First-principles data

r2SCAN+rVV10 run on amorphous HfO2 surface bearing 6.7 OH groups per nm², reaction O-H* + HfCl4 → O-HfCl3* + HCl at a full inhibitor layer of dichlorodimethylsilane (bound by SiMe2Cl2 + H* → SiC2H6Cl* + HCl; 3.3 per nm²), 1.19 nm² supercell (remark: not checked against measurements; one patch of a glass that a learned potential made) finished: saddle-point energy relative to the isolated reactants = 1.33 eV, surface reaction barrier starting from the adsorbed state = 2.01 eV, inhibitor-induced shift in transition-state energy (inhibited minus uninhibited surface, each at its best site) = 2.97 eV, final-state energy with products adsorbed, relative to reactants at infinite separation = 0.07 eV, reaction energy to the fully separated products, referenced to the separated reactants = 0.33 eV
transition-state theory on r2SCAN+rVV10 run on clean tungsten (110) surface, reaction C8H18O3P* + H2O → OctPO3H2 + OH* at a full inhibitor layer of octylphosphonic acid (bound by OctPO3H2 → PC8H18O3* + ½ H2; 5.4 per nm²), lateral cell area 1.48 nm², under 10 Pa of gas (remark: this method missed its lab check on layers' densities and losses; with estimated vibrations) finished: log10 of the first-order pre-exponential factor for reaction of the adsorbed species in s⁻¹ at 250 °C = 13.4, log10 of the first-order rate constant for reaction of the adsorbed species, in s⁻¹, at 250 °C = 7.6
r2SCAN+rVV10 run on amorphous SiO2 with 4.1 OH per nm², reaction [C4H12NSi]* + Mo(MeCp)(CO)2(NO) → [C4H12NSi]Mo(MeCp)(CO)(NO)* + CO (Mo(MeCp)(CO)2(NO) = dicarbonyl(methylcyclopentadienyl)(nitrosyl)molybdenum) at a full inhibitor layer of bis(dimethylamino)dimethylsilane (bound by SiMe2(NMe2)2 + H* → SiC4H12N* + C2H7N; 2.1 per nm²), 1.45 nm² cell (remark: an unconfirmed saddle; one patch of a glass that a learned potential made; the slab has a lower form) finished: reacting Mo-N distance at the transition state = 2.68 Å, reacting Mo-C distance at the transition state = 2.42 Å
r2SCAN+rVV10 run on bare Cu(111), reaction Ru(tmm)(CO)3 → Ru(tmm)(CO)2* + CO* (Ru(tmm)(CO)3 = tricarbonyl(trimethylenemethane)ruthenium) at a full inhibitor layer of 1,3-dimethylimidazol-2-ylidene (bound by IMe → C5H7N2* + ½ H2; 3.4 per nm²), less one molecule per cell,, 1.48 nm² cell (remark: not checked against measurements; the inhibitors move aside, over an unknown barrier) finished: inhibitor-induced shift in transition-state energy (inhibited minus uninhibited surface, each at its best site) = 0.74 eV
r2SCAN+rVV10 run on bare TiN(100), bis(ethylcyclopentadienyl)ruthenium adsorbed on a full inhibitor layer of 1-octanethiol (bound by OctSH → C8H17S* + ½ H2; 5.6 per nm²), 1.78 nm² cell (remark: not checked against measurements; its electronic state is in doubt) finished: adsorption energy for molecular (undissociated) adsorption, negative if favorable = -0.48 eV
transition-state theory on r2SCAN+rVV10 run on clean ruthenium (0001) surface, tetrakis(dimethylamido)hafnium adsorbed on a full inhibitor layer of diethyl disulfide (bound by Et2S2 → 2 C2H5S*; 2.5 per nm²), less one molecule per cell,, lateral cell area 1.57 nm², under 10 Pa of gas (remark: not checked against measurements; with estimated vibrations) finished: common logarithm of the fraction of sites occupied by the intact molecule at equilibrium at 250 °C, disregarding reactions = -4.9
rev-vdW-DF2//r2SCAN+rVV10 run on bare Mo(110), reaction MoF6 → MoF6* (between the inhibitors) at a full inhibitor layer of butanal (bound by butanal → C4H7O* + ½ H2; 5.9 per nm²), less one molecule per cell,, 1.54 nm² cell (remark: not checked against measurements; other bonds change too) finished: final-state energy with products adsorbed, relative to reactants at infinite separation = -2.02 eV